Simulation summary

Compound & System & Theory & Remark & Harmonic wavenumber [cm-1] \\
\hline
β-Si3N4(0001) with 6.0 NH2/nm² and 6.0 NH/nm² & band of the bend of NH bonded to two Si (the highest in wavenumber of 3 such; one mode per cell) at the reacting site after the step N-H* + SiMe3Cl → N-SiMe2Cl* + CH4, 1.5 nm² per periodic cell & HSE06-D3(BJ) & such values missed their lab check in r2SCAN+rVV10; the product may have lower forms & 1312 \\
OH-terminated amorphous SiO2 (4.1 OH nm⁻²) & band of the O-H stretch of hydrogen-bonded OH bonded to Mo and Si (one mode per cell) at the reacting site before the step O-H* + O-MoCl4* → (O)2MoCl3* + HCl (earlier: MoCl5 binds at O-H and loses Cl as HCl), 1.5 nm² per periodic cell & rev-vdW-DF2 & such values missed their lab check in r2SCAN+rVV10; one small patch, and a learned potential made the glass & 3108 \\
Si(111), with one H on each top Si atom & gain peak (mostly the antisymmetric deformation of CH3 bonded to N; the higher in wavenumber of 2 such) in the infrared difference spectrum (after less before, reacting groups only, field normal to the surface, 20 cm-1 line width) of the step Si-H* + Hf(NEtMe)4 → Si-Hf(NEtMe)3* + HNEtMe, 1.2 nm² cell & r²SCAN+rVV10 & the product may have lower forms & 1503 \\